Crystal	Space group	Functional	Remark	Theoretical E_g [eV]
SrRhIrGe2	I-4m2	HSE06	-	0.00
C₇H₇Br	P2₁	r²SCAN+rVV10	-	3.59
Rb₂LiNbS₄	P-1	HSE06	-	3.25
Hf2ZrN	Pnna	r2SCAN	-	0.00
Ag3CuO2	R-3m	HSE06	-	1.27
Cs₂KInI₄	P2/m	r²SCAN+rVV10	-	3.07
Na₂CuFeF₇	Cc	HSE06	-	4.04
K₂TaSbO₆	Fm-3m	r2SCAN	-	3.36
Rb₄Be₃O₅	C2/c	HSE06	-	4.59
SrCm₂F₈	C2/m	HSE06	-	7.01
C₈H₁₆CuN₄O₂	P-1	r²SCAN+rVV10	-	1.56
Ca₅Si₂Te₂	Cmce	HSE06	-	1.46
Cs₂NpI₄Cl₂	C2/m	r²SCAN+U	-	1.58
AuSbPo	C2/c	r²SCAN+rVV10	-	0.00
BaSrSeF₂	P4mm	HSE06	-	3.46
PbCePuO₂	I4mm	HSE06	-	0.00
LaBr₂F	P6₃/mmc	HSE06	-	4.94
RbTlGeO2S	P-1	HSE06	-	3.14
C₁₃H₈BrI₂NO	P-1	HSE06	-	2.76
Mn₂GaCr₃Se₈	R-3m	HSE06	-	1.06
MgAlBO₄	Pnma	HSE06	-	8.26
FeSbTe	P2/m	HSE06	-	0.00
Sc₃TiIr₄	P4/mmm	r2SCAN	-	0.00
Rb2NaAlP2	Ibam	HSE06	-	2.31
NaNp₂F₇	C2/m	r2SCAN	-	1.81
Ac₂PbAt₂	R-3m	HSE06	-	0.72
FrNi(CO3)2	R-3	HSE06	-	0.00
Ba₃ErSb₃	C2/c	HSE06	4f levels left out	0.67
YGeSbO₅	Pbca	HSE06	-	4.49
Y₈C₃Te₂	C2/m	r2SCAN	-	0.00
Ni₂Rh₃Pt₈	P-1	r2SCAN	-	0.00
RbSbB₂O₆	Cc	HSE06	-	4.87